Computed values

| formula | space group | functional | net magnetic moment [μB/atom] |
|---|---|---|---|
| monoclinic CsCoF3 | C2/m | r2SCAN+U | 0.0 |
| rhombohedral NaIn2PuBr6 | R3 | r2SCAN+U | 0.5 |